First-principles data

bare tetragonal W2N(001), of the β-Mo2N type, reaction Ru(EtCp)2 → C14H17Ru* + H* (by C-H scission, on the surface's metal atoms; Ru(EtCp)2 = bis(ethylcyclopentadienyl)ruthenium) at a full inhibitor layer of (dimethylamino)trimethylsilane (bound by SiMe3(NMe2) → SiC5H14N* + ½ H2; 2.0 per nm²), 1.46 nm² cell by rev-vdW-DF2//r²SCAN+rVV10 (remark: not checked against measurements; its electronic state is in doubt; the slab has a lower form; the top may be a constrained point on the way into the layer) → transition-state energy (relative to the separated reactants) 0.83 eV, activation barrier (from the adsorbed state) 1.74 eV, shift of the transition-state energy by the inhibitor (inhibited less uninhibited surface, each at its best site) 4.24 eV
pristine amorphous HfO2, reaction Ru(tmm)(CO)3 → Ru(tmm)(CO)2* + CO (Ru(tmm)(CO)3 = tricarbonyl(trimethylenemethane)ruthenium) at a full inhibitor layer of aniline (bound by aniline → C6H6N* + H*; 1.7 per nm²), less one molecule per cell,, at a gas pressure of 10 Pa, in a 1.19 nm² simulation cell by transition-state theory on r²SCAN+rVV10 (remark: not checked against measurements; one patch of a glass that a learned potential made; the reference layer relaxed to a lower form; with estimated vibrations) → log10 of the net rate per site in s⁻¹, ignoring competing reactions (150 °C) -5.3, log10 of the net rate per site in s⁻¹, ignoring competing reactions (250 °C) -4.4, log10 of the net rate per site in s⁻¹, ignoring competing reactions (350 °C) -3.8
Si(100)-(2×1), with one H on each dimer atom, carrying the product of Si-H* + Ru(tmm)(CO)3 → Si-Ru(CO)3(tmm·H)*, reaction Ru(CO)3(tmm·H)* + H2 → Ru(CO)2(tmm·H)(H2)* + CO, 1.18 nm² cell by optB88-vdW//r²SCAN+rVV10 (remark: not checked against measurements; the precursor's own reaction is doubtful) → reaction energy (from the separated reactants to the separated products) 1.17 eV
bare TiN(100) slab, reaction [C2H5S2]* + Ru(tmm)(CO)3 → [C2H5S2]Ru(tmm)(CO)2* + CO (Ru(tmm)(CO)3 = tricarbonyl(trimethylenemethane)ruthenium) at a full inhibitor layer of 1,2-ethanedithiol (bound by ethanedithiol → C2H5S2* + ½ H2; 3.4 per nm²), less one molecule per cell,, at a gas pressure of 10 Pa, in a 1.78 nm² simulation cell by transition-state theory on rev-vdW-DF2//r²SCAN+rVV10 (remark: not checked against measurements; a higher saddle may lie on the way; an unconfirmed saddle; other bonds change too; the reference layer relaxed to a lower form; with estimated vibrations) → log10 of the reverse rate constant in s⁻¹ (250 °C) 3.8
a-Al2O3 (7.2 OH/nm²), reaction Mo(CO)6 → Mo(CO)5* + CO at a full inhibitor layer of trimethoxy(phenyl)silane (bound by SiPh(OMe)3 + H* → SiC8H11O2* + CH4O; 1.8 per nm²), less one molecule per cell,, at a gas pressure of 10 Pa, in a 1.11 nm² simulation cell by transition-state theory on ωB97M-V//r²SCAN+rVV10 (remark: not checked against measurements; one patch of a glass that a learned potential made; the slab has a lower form; with estimated vibrations) → log10 of the net rate per site in s⁻¹, ignoring competing reactions (150 °C) -5.2, log10 of the net rate per site in s⁻¹, ignoring competing reactions (250 °C) -4.3, log10 of the net rate per site in s⁻¹, ignoring competing reactions (350 °C) -3.6
Cu(111) (clean surface), reaction Ru(chd)(CO)3 → Ru(CO)3* + chd* (Ru(chd)(CO)3 = tricarbonyl(1,3-cyclohexadiene)ruthenium) at a full inhibitor layer of acetylacetone (enol) (bound by Hacac → C5H7O2* + ½ H2; 2.7 per nm²), less one molecule per cell,, at a gas pressure of 10 Pa, in a 1.48 nm² simulation cell by transition-state theory on r²SCAN+rVV10 (remark: not checked against measurements; a higher saddle may lie on the way; the inhibitors move aside, over an unknown barrier; with estimated vibrations) → log10 of the prefactor of the reaction from the adsorbed state in s⁻¹ (250 °C) 13.1, log10 of the rate constant of the reaction from the adsorbed state in s⁻¹ (250 °C) 8.0
Si0.5Ge0.5(100) with OH on the Si end and H on the Ge end of each dimer, placed on alternate sides of the row, reaction Ge-H* + Ru(EtCp)2 → Ge-Ru(EtCp)* + EtCpH (Ru(EtCp)2 = bis(ethylcyclopentadienyl)ruthenium) at a full inhibitor layer of (dimethylamino)trimethylsilane (bound by SiMe3(NMe2) + H* → SiC3H9* + C2H7N; 3.3 per nm²), at a gas pressure of 10 Pa, in a 1.22 nm² simulation cell by transition-state theory on r²SCAN+rVV10 (remark: not checked against measurements; a structure isn't fully relaxed; from a constrained structure, not a true saddle; one random arrangement of the alloy; with estimated vibrations) → Arrhenius activation energy of the reaction from the adsorbed state (250 °C) 6.65 eV, log10 of the prefactor of the reaction from the adsorbed state in s⁻¹ (250 °C) 13.5, log10 of the rate constant of the reaction from the adsorbed state in s⁻¹ (250 °C) -50.6, log10 of the reaction probability per collision (250 °C) -64.4
W(110) (clean surface), reaction [C5H14NSi]* + ZrCp(NMe2)3 → NMe2* + [C5H14NSi]Zr(C5H5)(NMe2)2* (ZrCp(NMe2)3 = (cyclopentadienyl)tris(dimethylamido)zirconium) at a full inhibitor layer of (dimethylamino)trimethylsilane (bound by SiMe3(NMe2) → SiC5H14N* + ½ H2; 2.0 per nm²), at a gas pressure of 10 Pa, in a 1.48 nm² simulation cell by transition-state theory on optB88-vdW//r²SCAN+rVV10 (remark: not checked against measurements; from a constrained structure, not a true saddle; with estimated vibrations) → log10 of the rate constant of the reaction from the adsorbed state in s⁻¹ (250 °C) -21.1